Simulation summary

crystal  symmetry  method  remark  maximum zone-center phonon frequency (no LO-TO splitting) [cm-1]
V3Cr  Fm-3m  DFT-PBEsol  without LO-TO splitting  299